crystal, case, theory, remark, final-state contribution to the Zn 2p3/2 core-level shift relative to the substrate peak [eV]
"hydroxylated wurtzite ZnO(0001), with 5.6 bridging OH per nm²", "surface Zn atom (bonded to 4 O; 1.3 Å below the adsorbate-free surface's top heavy atom) beside the adsorbed product of the step OH* + N2H4 → NHNH2* + H2O, coverage 0.92 per nm²", r²SCAN ΔSCF on r²SCAN+rVV10 geometries, the slab has an unscreened polarization field; the product may have lower forms, 0.20